Calculated properties

Compound & Space group & Case & Method & Remark & Result \\
\hline
OH-functionalized 4H-SiC(0001) with one group per top-layer Si atom & - & band of the Si-O stretch of O bonded to Hf and Si (mixed with the Si-O stretch of OH bonded to Si; one mode per cell) at the reacting site after the step O-H* + HfCl4 → O-HfCl3* + HCl, lateral cell size 1.0 nm² & GGA-PBEsol & not checked against measurements; an idealized termination; the product may have lower forms; rough, from few k-points & infrared intensity (per cell, summed over both in-plane directions) 200 km/mol \\
the reaction Mo(CH2CHCH2)4* + O* → Mo(CH2CHCH2)3* + CH2CH(CH2)O* on Mo(110) precovered with 9.1 O per nm² & - & 1.75 nm² cell & optB88-vdW//rev-vdW-DF2 & the same calculation in rev-vdW-DF2 missed its lab check on clean surfaces' barriers; the barrier may be far too high, as the path may not begin at the reactant's lowest pose; the path's real top is probably higher; only an estimate, as no saddle converged & activation barrier from the separately adsorbed reactants 2.72 eV \\
gas-phase dissociative electron attachment e⁻ + Sc(NH2)(OEt)2 → Sc(OEt)2 + NH2⁻ & - & - & ωB97M-V//ωB97X-D3(BJ) & not checked against measurements & thermochemical threshold energy at 0 K 3.59 eV \\
amorphous oxide of In and Zn in the atomic ratio 1:5 & - & Zn atom (bonded to 4 O; 3.64 Å from the defect) at an O vacancy holding one H (charge -1; as H on metal; the missing O was bonded to 1 In and 3 Zn; nearest metals Zn at 1.7 Å, Zn at 1.9 Å, In at 2.1 Å, Zn at 2.6 Å and Zn at 2.9 Å) & r²SCAN & such values missed their lab check; a learned potential made the glass; it may ionize in a larger cell; metals trap two of the electrons, and in HSE06 such forms are almost never as stable as charge +1 & quadrupole coupling C_Q of ⁶⁷Zn 27.6 MHz; field-gradient asymmetry η 0.47 \\
gaseous InFBr & - & name: bromofluoroindium & binary-encounter-Bethe (BEB) theory on G0W0 levels//ωB97X-D3(BJ) & not checked against measurements & total electron-impact ionization cross section at 10 eV 0.0512 Å²; total electron-impact ionization cross section at 12 eV 0.478 Å²; total electron-impact ionization cross section at 15 eV 1.77 Å²; total electron-impact ionization cross section at 20 eV 3.88 Å²; total electron-impact ionization cross section at 30 eV 6.51 Å²; total electron-impact ionization cross section at 50 eV 8.83 Å² \\
Au on Si's site near the interface of SiO2 on Si0.75Ge0.25(001) strained to Si & - & 3.6 angstroms inside the Si₀.₇₅Ge₀.₂₅ from interface 1 & HSE & one site in one model; one charge is only metastable & transition level above valence band of Si0.75Ge0.25 (+1/0) -0.13 eV; transition level above valence band of Si0.75Ge0.25 (-1/-2) 1.28 eV \\
gas-phase protolysis Ru(acac)2(CO)2 + HCl → Ru(acac)Cl(CO)2 + Hacac & - & Hacac: acetylacetone (enol), acac: acetylacetonate & ωB97X-D3(BJ) & - & Ru-Cl distance (new bond in the first product) 2.31 Å; Ru-Cl Mayer bond order (new bond in the first product) 1.01; Hirshfeld charge on the Ru in the first product 0.46 e; H-O distance (new bond in the second product) 1.01 Å; H-O Mayer bond order (new bond in the second product) 0.86 \\
the second intermediate in the aqueous cleavage of the Sn-O bond of Sn(OH)-OSnOH (a cluster model of SnO) by HF2⁻ & - & 3 further explicit waters, etchant at 1 mol/L, a path on which the metal first binds the new group; at this point: with the bond whole and a new group other than water on the metal & ωB97M-V/SMD//B3LYP-D4 & - & Sn-O Wiberg bond order (bond to the leaving group) 0.48; intrinsic atomic orbital charge on the central Sn 1.13 e; intrinsic atomic orbital charge on the leaving O -0.87 e \\
beta-silicon nitride & P6₃/m & B(Si), charge state 0, 1 unpaired electron, isotropic average & HSE06 (partly with r²SCAN force constants) + T-matrix and Boltzmann transport & the same calculation in r2SCAN missed its lab check; leaves out scattering by the defect's spin or reorientation; this method makes the pure crystal's conductivity far too high & lattice thermal conductivity at 300 K (1e17 defects/cm³) 204 W/(m K); lattice thermal conductivity at 300 K (1e18 defects/cm³) 203 W/(m K); lattice thermal conductivity at 300 K (1e19 defects/cm³) 194 W/(m K); lattice thermal conductivity at 300 K (1e20 defects/cm³) 149 W/(m K); lattice thermal conductivity at 300 K (1e21 defects/cm³) 76.9 W/(m K) \\
gas-phase protolysis Cu(iPr-amd) + HCOOH → Cu(HCOO) + HiPr-amd & - & HiPr-amd: N,N'-diisopropylacetamidine, iPr-amd: N,N'-diisopropylacetamidinate & ωB97M-V//ωB97X-D3(BJ) & this method missed its lab check on transition metals' reaction enthalpies & Gibbs energy of reaction at 400 °C and 1 bar -38.6 kJ/mol \\
beryllium-doped 4H-SiC (P6_3mc) containing 1.3×10²¹ cm⁻³ of substitutional Be_Si (2.78% of that sublattice) & - & neutral dopants periodically arranged on hexagonal sites (4 C neighbors, symmetry 3m), undoped lattice constants from r2SCAN, SOC omitted & LAK on r²SCAN geometries & the same calculation in HSE06 missed its lab check; another form is close in energy, and other methods may prefer it & theoretical change in the band gap (undoped host with as many holes in jellium) 0.068 eV; optical effective mass (undoped host with as many holes in jellium) 1.13 m_e; unscreened plasma energy (undoped host with as many holes in jellium) 1.81 eV \\
transition state in the aqueous oxidation of the Si-H bond of Si(SiH3)3-H (a cluster model of silicon) by H2O2 with HF & - & 3 further explicit waters, etchant at 1 mol/L, its parts already together, one-step oxidation; at this point: Si-O forms, H-O forms, Si-H breaks, O-O breaks and 4 H transfers & B3LYP-D4/C-PCM & - & magnitude of the imaginary frequency 555 cm-1; Si-O distance (forming bond) 1.899 Å; angle between the forming bond and the bond to the leaving group 62 degrees \\
H-covered GaP(001), 2×2 reconstructed & - & neutral Te atom on P's site, one H per dimer, 1.18 nm² cell & HSE06-D3(BJ)//r²SCAN+rVV10 & r2SCAN+rVV10 missed its lab check; its electronic state is in doubt & segregation energy from the ninth atomic layer to the third atomic layer (negative if favourable) -0.28 eV; segregation energy from the ninth atomic layer to the fifth atomic layer (negative if favourable) -0.07 eV; segregation energy from the ninth atomic layer to the seventh atomic layer (negative if favourable) -0.11 eV \\
zinc-doped 4H-SiC (P6_3mc) with [Zn_Si] = 7.6×10²⁰ cm⁻³ (1.56% of that sublattice) & - & neutral dopants periodically arranged on hexagonal sites (4 C neighbors, symmetry 3m), undoped lattice constants from r2SCAN, SOC omitted & LAK on r²SCAN geometries & not checked against measurements; another form is close in energy, and other methods may prefer it; the valence band edge is ill-defined & shift on doping of the lowest level into which the valence band edge splits (majority spin) -0.236 eV; spectral weight of the lowest level into which the valence band edge splits (majority spin) 29 %; shift on doping of the second-lowest level into which the valence band edge splits (majority spin) 0.123 eV; spectral weight of the second-lowest level into which the valence band edge splits (majority spin) 68 % \\
monoclinic HfO2 & P21/c & Sc on Hf's site next to W on Hf's site, charge +2, spin 1/2, about C1 symmetry, nucleus: O with 3 Hf at 2.03 to 2.16 Å, 2.75 Å from the atom with the most spin & HSE & - & principal ¹⁷O hyperfine value (smallest in size) 0.57 MHz; principal ¹⁷O hyperfine value (middle in size) 0.99 MHz; principal ¹⁷O hyperfine value (largest in size) -29.3 MHz; core-polarization part of the isotropic ¹⁷O hyperfine coupling 8.43 MHz \\
OH-terminated α-cristobalite SiO₂(101) with 4.9 single Si-OH groups per nm² & - & band of the O-H stretch of OH bonded to Hf (one mode per cell) at the reacting site after the step Hf-O-H* + TiCl4 → Hf-O-TiCl3* + HCl (earlier: HfCl4 binds at O-H and loses Cl as HCl, then H2O replaces the grafted group's Cl with OH, releasing HCl (three times)), lateral cell size 1.6 nm² & GGA-PBEsol & such values missed their lab check in r2SCAN+rVV10; the product may have lower forms & harmonic wavenumber 3754 cm-1 \\
SiO₂/Si(111) (model 2) & - & Si atom (bonded to 4 O at 1.58 to 1.83 Å; 0.0 Å from the defect's centre; 1.0 Å into the amorphous SiO2 from the interface) at a Si dangling bond (backed by three O) (charge +1; 1.0 Å into the amorphous SiO2 from the interface) in a stack & HSE & one small model of the interface & intrinsic-atomic-orbital (IAO) charge of Si (ground state) 1.82 e \\
Si(100)-(2×1), with one OH and one H on each dimer, and every OH on the same side of the row & - & C atom (in C3HCoNO4; bonded to O and Co; one of 3 alike) of reacted Co(CO)3(NO) (turned into C3HCoNO4 (with H from the slab, on Si)), coverage 0.85 per nm² & r²SCAN on r²SCAN+rVV10 geometries & the surface is metastable, as it has a lower form; other products may be lower & Bader charge of C (ground state) 1.02 e; range of the initial-state C 1s shifts over the like atoms (highest less lowest) 0.12 eV \\
short-circuited CoSi₂/o-Hf₀.₅Zr₀.₅O₂/CoSi₂ heterostructure (polar Pca2_1 phase, Si-terminated electrodes, all layers (001)-oriented) & - & 8 cation planes thick, ordered alloy, fluorite-type CoSi2 strained to fit the film, abrupt single-domain model, polarization counted from cubic fluorite, with 1 O added for each outermost cation at its top interface, polarized toward the top interface, planes counted from the interface that the polarization points away from & r²SCAN+rVV10 & not checked against measurements; the electrode is strained by up to 5.1%; an electrode reconstructed & density of states at the Fermi level in cation plane 7 0.0015 per eV per cation; density of states at the Fermi level in cation plane 8 0.012 per eV per cation \\
ordered Hf₀.₅Zr₀.₅O₂ & Pc & Y(Hf)-C(O) pair, polar orthorhombic polymorph, (001) planes occupied alternately by hafnium and zirconium, defect of net charge -1 at the oxygen position 2.12 to 2.24 Å from 2 Hf and 2.15 to 2.26 Å from 2 Zr & r²SCAN & such values missed their lab check & initial-state O 1s binding-energy shift from the perfect crystal (one atom 2.3 Å from the defect's centre) -0.17 eV; initial-state O 1s binding-energy shift from the perfect crystal (one atom 2.4 Å from the defect's centre) -0.35 eV; initial-state O 1s binding-energy shift from the perfect crystal (one atom 2.6 Å from the defect's centre) -0.34 eV; initial-state O 1s binding-energy shift from the perfect crystal (one atom 2.7 Å from the defect's centre) 1.40 eV; initial-state O 1s binding-energy shift from the perfect crystal (one atom 2.8 Å from the defect's centre) 0.01 eV; initial-state O 1s binding-energy shift from the perfect crystal (one atom 2.9 Å from the defect's centre) -0.40 eV \\
layered hexagonal phase of ZnO containing sodium at 8.33% and scandium at 8.33% of the cation sites, constrained to stay flat & - & 0 GPa, Zn₄₀Na₄Sc₄O₄₈ quasirandom supercell, single configuration & LDA & not checked against measurements & energy relative to the wurtzite phase 58.8 meV per formula unit \\
acetylacetonate loss Rh(acac)(CO)₂* → Rh(CO)₂* + acac* over Rh(211) carrying a preadsorbed B layer of 11.2 per nm² & - & 1.78 nm² cell, acac: acetylacetonate & optB88-vdW//rev-vdW-DF2 & the same calculation in rev-vdW-DF2 missed its lab check on clean surfaces' barriers; the surface itself rearranges; no saddle, and the path may rise further & energy of the proposed path's top above the adsorbed reactant 0.88 eV \\
polar orthorhombic (Pca21) HfO₂ with N on 3.12% of the anion sites and compensating vacancies on 1.56% of the O sites & - & pseudomorphic to the polar phase's (001) plane biaxially strained by -2%, adopting its own minimum-energy orientation, Hf₃₂O₆₁N₂ cell & HSE06 on r²SCAN+rVV10 geometries & not checked against measurements & theoretical band gap (counting any defect levels) 4.88 eV \\
CF₄ on pristine cubic (bixbyite) Y₂O₃(111) & - & undissociated, 0.52 molecules/nm² & rev-vdW-DF2//r²SCAN+rVV10 & not checked against measurements & adsorption energy (negative if bound) -0.28 eV \\
HfO₂/SiO₂ on (001) Si₀.₇₅Ge₀.₂₅ coherently strained to silicon & - & Si dangling bond (backed by two Ge and one Si) with added OH (charge 0; 0.3 Å into the amorphous SiO2 from the Si0.75Ge0.25/SiO2 interface at the channel's lower face; nearest its centre are O at 0.5 Å, H at 1.0 Å and Si at 1.3 Å) in a stack & PBEsol on HSE06 geometries & atoms' shifts narrowly missed their lab check; one small model of the interface; the alloy is an ordered stand-in & initial-state O 1s binding-energy shift caused by the defect (one atom 3.3 Å from the defect's centre) -0.04 eV; initial-state Si 2p binding-energy shift caused by the defect (one atom 3.3 Å from the defect's centre) 0.02 eV; initial-state O 1s binding-energy shift caused by the defect (one atom 3.4 Å from the defect's centre) -0.01 eV; initial-state O 1s binding-energy shift caused by the defect (one atom 3.5 Å from the defect's centre) 0.06 eV; initial-state Si 2p binding-energy shift caused by the defect (one atom 3.6 Å from the defect's centre) -0.06 eV; initial-state O 1s binding-energy shift caused by the defect (one atom 3.7 Å from the defect's centre) 0.12 eV \\
TiN (titanium nitride) & Fm3̄m & (332) facet, unreconstructed, vicinal to Ti-terminated (111), second-lowest-energy step-edge termination (PBEsol, midway chemical potentials), least-coordinated atom Ti with 2 neighbours, deficit of 0.33 N atoms per period relative to bulk and terraces & GGA-PBEsol & not checked against measurements & surface energy (chemical potentials midway between the pure elements' limits) 4.14 J/m² \\
diamond-cubic germanium & - & Fᵢ-Sn(Ge) pair, experimental lattice constant, charge state +1, C1 symmetry (close to Cs) & RPBE & - & bond length F-Ge (at the defect, 64-site cell, one k-point) 1.931 Å \\
amorphous In-Zn oxide (In:Zn = 1:1) & - & O atom (bonded to 4 Zn; 3.46 Å from the defect) at interstitial H (charge -1; as a hydroxyl; nearest metals Zn at 2.4 Å, Zn at 2.5 Å, Zn at 2.8 Å, Zn at 2.8 Å and Zn at 2.8 Å) & HSE06 on r²SCAN geometries & such values missed their lab check; a learned potential made the glass; it may ionize in a larger cell; metals trap two of the electrons, and in HSE06 such forms are almost never as stable as charge +1 & quadrupole coupling C_Q of ¹⁷O 2.18 MHz \\
amorphous In-Ga-Zn oxide (In:Ga:Zn = 2:1:2) & - & In atom (bonded to 6 O; 3.58 Å from the defect) at interstitial H (charge -1; as H on metal; nearest metals Zn at 1.7 Å, Ga at 2.0 Å, Zn at 2.0 Å, Ga at 3.1 Å and Zn at 3.2 Å) & r²SCAN & not checked against measurements; a learned potential made the glass; usually not the lowest form at this charge; without the cell's charged background, about 0.2 eV higher per unit of positive charge; with the core hole its sign may differ & initial-state In 1s binding-energy shift (relative to its element's mean in the defect-free film) -0.25 eV; initial-state In 1s binding-energy shift (relative to the same atom without the defect) 0.32 eV \\
C on N's site with added H near the interface of pseudomorphic Al0.25Ga0.75N on GaN(0001) & - & interface 1 (Al₀.₂₅Ga₀.₇₅N on Ga-polar GaN(0001)), 4.2 Å into the GaN & HISS & one site in one model; not checked against measurements & binding energy (positive if bound) relative to a free H atom (charge 0 before and after) 3.45 eV; binding energy (positive if bound) relative to a free H atom (Fermi level at the VBM of GaN) 3.03 eV; binding energy (positive if bound) relative to a free H atom (Fermi level at mid-gap of GaN) 2.54 eV; binding energy (positive if bound) relative to a free H atom (Fermi level at the CBM of GaN) 0.51 eV \\
amorphous oxide of In and Ga in the atomic ratio 1:2 & - & H atom (neighbours Ga at 1.66 Å (which has 4 O), In at 2.10 Å (6 O); nearest O at 2.53 and 2.60 Å) at an O vacancy holding one H (charge 0; as H on metal; the missing O was bonded to 2 In and 2 Ga; nearest metals Ga at 1.7 Å, Ga at 2.3 Å, In at 2.4 Å, In at 2.6 Å and Ga at 3.6 Å) & LAK on r²SCAN geometries & not checked against measurements; a learned potential made the glass; it may ionize in a larger cell; this form is never the stable one in HSE06 & isotropic ¹H hyperfine coupling 8.5 MHz; principal ¹H hyperfine value (smallest in size) 7.7 MHz; principal ¹H hyperfine value (middle in size) 7.8 MHz; principal ¹H hyperfine value (largest in size) 9.9 MHz \\
amorphous mixed oxide of indium, gallium and zinc in the atomic proportions 5:1:3 & - & O atom (bonded to 2 In and 1 Ga at 1.81 to 2.24 Å), pristine, quenched model 5 & HSE06 on r²SCAN geometries & such values missed their lab check; a learned potential made the glass; the sign means little, as η is near 1 & quadrupole coupling C_Q of ¹⁷O -2.79 MHz \\